Crystal  Symmetry  System  Functional  Remark  Result
AgSrAs  P63/mmc  +1.2% axial strain in the [1-100] direction  DFT (LDA)  -  strain energy per atom 1.055 meV/atom; σ (uniaxial, tension positive) 1.367 GPa
Al5Mg2  I4/mmm  -2.4% axial strain in the [110] direction  MEAM (force field)  -  strain energy per atom 1.770 meV/atom; σ (uniaxial, tension positive) -1.280 GPa
GaBAs2  R3m  +2% biaxial strain in the (10-10) plane  DFT (PBEsol)  -  strain energy per atom 9.099 meV/atom; avg. in-plane stress (+ = tension) 3.945 GPa
SnSi2O6  C2  +2.4% (010) biaxial strain, out-of-plane dimension fixed  DFT (PBE)  -  strain energy per atom 4.200 meV/atom; avg. in-plane stress (+ = tension) 2.031 GPa
CoSc3C4  Immm  ε_biax = +1% in the (001) plane  PET-MAD-S 1.6 (machine-learned potential)  -  strain energy per atom 2.355 meV/atom; avg. in-plane stress (+ = tension) 3.384 GPa
GeSi2O6  C2  ε_biax = +0.8% in the (001) plane  rigid-ion Morse (force field)  -  strain energy per atom 0.409 meV/atom; avg. in-plane stress (+ = tension) 0.585 GPa
SnSi2  I-4m2  +0.8% biaxial strain in the (110) plane  PET-MAD-S 1.6 (machine-learned potential)  -  strain energy per atom 1.012 meV/atom; avg. in-plane stress (+ = tension) 0.818 GPa
YZnGaO4  R3m  +1.6% biaxial strain in the (10-10) plane  DFT (PBEsol)  -  strain energy per atom 3.992 meV/atom; avg. in-plane stress (+ = tension) 3.649 GPa
sphalerite (ZnS)  -  ε_biax = -2.4% in the (001) plane  Stillinger-Weber (force field)  -  strain energy per atom 7.784 meV/atom; avg. in-plane stress (+ = tension) -2.981 GPa
BaSnO3  Imma  +1.6% uniaxial strain along [001]  PBE+rVV10L  -  strain energy per atom 2.207 meV/atom; σ (uniaxial, tension positive) 3.264 GPa
Au5Sb  R32  ε_biax = -0.8% in the (0001) plane  DFT (PBEsol)  doubtful  strain energy per atom 0.789 meV/atom
FePtNi6  P4/mmm  +2.25% shear strain between [100] and [001]  PET-OMat-S (machine-learned potential)  -  strain energy per atom 2.200 meV/atom; shear component of the stress tensor 2.715 GPa